DFT results

compound	system	theory	remark	result
H-covered Si(110)	reaction SiH3(g) + H* → SiH4(g) (abstraction by a radical) at a surface Si atom, 1.25 nm² cell	r2SCAN+rVV10	this method missed its lab check on barriers; no saddle was found; the barrier from the intact adsorbed state is unknown	activation barrier (from the start of the path) 0.00 eV; overall barrier (largest rise from any state to a later one, desorption included) 0.14 eV
silanol-terminated SiO2(101) in the α-cristobalite structure, αOH = 4.9 OH/nm² (single silanols only)	reaction O-H* + Si(OEt)4 → O-Si(OEt)3* + EtOH (first ligand exchange), surface supercell of 1.63 nm²	HSE06-D3(BJ)//r2SCAN+rVV10	r2SCAN+rVV10 missed its lab check on barriers	activation barrier (from the adsorbed state) 1.36 eV; transition-state energy (relative to the separated reactants) 0.00 eV; reverse barrier (from the adsorbed products) 1.52 eV